Computed values

When a regular Si atom (as a self-trapping site) near the interface of HfO2/SiO2 on Si(110) (0.9 Å into the amorphous SiO2 from interface 2, the first interface of SiO2 with HfO2, at a site bonded to 4 O, Fermi level at the VBM of Si) is calculated with r2SCAN meta-GGA (remark: one site in one model; not checked against measurements), the formation energy from the neutral site as built (charge 0) is 0.00 eV.

We ran HSE06 hybrid DFT on a regular Ga atom (as a self-trapping site) near the interface of amorphous SiO2 on amorphous InGaZnO4 (2.0 Å into the amorphous InGaZnO4 from interface 1, at a site bonded to 4 O, Fermi level at the VBM of amorphous InGaZnO4) (remark: one site in one model; not checked against measurements) and found that its formation energy from the neutral site as built (charge 0) is 0.00 eV.